Computed values

When P incorporated on the Si sublattice neighboring Mg incorporated on the Si sublattice in β-silicon nitride in P6₃/m (charge 0, spin 1/2, about C1 symmetry, nucleus: Si with 4 N at 1.72 to 1.74 Å, 1.74 Å from the atom with the most spin, mean of 2 alike) is calculated with r2SCAN on HSE06 geometries (remark: the isotropic part lacks core polarization), the ²⁹Si isotropic hf coupling (A_xx + A_yy + A_zz)/3 is 27.7 MHz and the ²⁹Si anisotropic HFCC A_aniso (A∥ = A_iso + 2A_aniso) is 0.29 MHz.